| compound | space group | method | remark | result |
|---|---|---|---|---|
| AuSeCl | P-1, No. 2 | HSE06+D3(BJ) | doubtful | harmonic average of the effective mass of holes over crystal directions 0.845 m_0 |
| CsLiZn$_{2}$P$_{2}$ (cesium lithium zinc phosphide) | P-3m1, No. 164 | r²SCAN | - | harmonic average of the effective mass of holes over crystal directions 0.278 m_0 |
| Zr$_{2}$Pd$_{2}$AlSb (zirconium palladium aluminum antimonide) | I-42d, No. 122 | r²SCAN | doubtful | harmonic average of the effective mass of holes over crystal directions 0.914 m_0 |
| InGa$_{3}$Al$_{3}$N$_{7}$ (indium gallium aluminum nitride) | R3m, No. 160 | r²SCAN | - | harmonic average of the effective mass of holes over crystal directions 0.674 m_0 |
| Rb2SiGeH6 | Pm | LDA | - | harmonic average of the effective mass of holes over crystal directions 1.553 m_0; arithmetic mean of the Voigt and Reuss shear moduli 8.67 GPa; Young's modulus (Voigt–Reuss–Hill average) 22.14 GPa; maximum phonon frequency at Γ (simulation cell) 1858 1/cm; formation energy referenced to the P21/m phases of RbSiH$_{3}$ and RbGeH$_{3}$ 0.632 meV/atom; VRH Poisson's ratio 0.277 |
| Cd$_{3}$Zn$_{2}$Se$_{2}$Te$_{3}$ | Imm2, No. 44 | r²SCAN | - | harmonic average of the effective mass of holes over crystal directions 0.240 m_0 |
| PbTa2O6 | C2/m | HSEsol | doubtful | harmonic average of the effective mass of holes over crystal directions 0.689 m_0 |
| Mg$_{3}$ZnSe$_{4}$ (magnesium zinc selenide) | R-3m, No. 166 | r²SCAN | - | harmonic average of the effective mass of holes over crystal directions 0.611 m_0 |
| lithium azide | I4/mcm, No. 140 | GGA-PBEsol | - | harmonic average of the effective mass of holes over crystal directions 1.281 m_0 |
| NaAuICl | R3m, No. 160 | LDA | - | harmonic average of the effective mass of holes over crystal directions 1.234 m_0 |
| In3Ga2AlP6 | P3m1 | GGA-PBEsol | - | harmonic average of the effective mass of holes over crystal directions 0.251 m_0; arithmetic mean of the Voigt and Reuss shear moduli 38.15 GPa; Young's modulus (Voigt–Reuss–Hill average) 97.68 GPa; C$_{11}$ 127.2 GPa; C$_{12}$ 50.14 GPa |
| InGaScAsS3 | Cm | GGA-PBEsol | - | harmonic average of the effective mass of holes over crystal directions 0.460 m_0; arithmetic mean of the Voigt and Reuss shear moduli 7.59 GPa; Young's modulus (Voigt–Reuss–Hill average) 20.73 GPa; maximum phonon frequency at Γ (simulation cell) 405.3 1/cm; formation energy referenced to the Cm phases of Ga$_{2}$ScAsS$_{3}$ and In$_{2}$ScAsS$_{3}$ 15.76 meV/atom; VRH Poisson's ratio 0.365 |